Calculated properties

1. MgTl2SnS4 [I-42m], neutral Sn vacancy, 32-atom cell: DFT (r2SCAN) (remark: doubtful: the cell's symmetry or starting geometry may have kept it from a lower structure) mean outward shift of the defect site's first shell of neighbours 0.233 Å, largest shift of a host atom 0.973 Å
2. Ni6In2BiSb [P-6m2], neutral Sb-on-In antisite, 30-atom cell: DFT (r2SCAN) mean outward shift of the defect site's first shell of neighbours -0.069 Å, largest shift of a host atom 0.110 Å
3. ordered Cd0.5Zn0.5O [P-4m2], neutral Cd_{Zn}, 32-atom cell: DFT (r2SCAN) mean outward shift of the defect site's first shell of neighbours 0.187 Å, largest shift of a host atom 0.195 Å
4. NbMo3S7Se [Cm], neutral V_{S} (site 2 of 7), 24-atom cell: r²SCAN+D3(BJ) mean outward shift of the defect site's first shell of neighbours -0.019 Å, largest shift of a host atom 0.056 Å
5. PdNiCu [I4mm], neutral V_{Cu}, 27-atom cell: DFT-PBEsol mean outward shift of the defect site's first shell of neighbours -0.023 Å, largest shift of a host atom 0.058 Å
6. Mg2Ir2Ga [P4/mbm], neutral V_{Ga}, 40-atom cell: DFT (r2SCAN) mean outward shift of the defect site's first shell of neighbours -0.089 Å, largest shift of a host atom 0.107 Å
7. Ta2Nb2Mn [I4/mmm], neutral Nb vacancy, 25-atom cell: DFT (r2SCAN) mean outward shift of the defect site's first shell of neighbours -0.028 Å, largest shift of a host atom 0.103 Å
8. BaTiNiAs2 [I-4m2], neutral V_{As}, 25-atom cell: DFT (r2SCAN) mean outward shift of the defect site's first shell of neighbours -0.208 Å, largest shift of a host atom 0.400 Å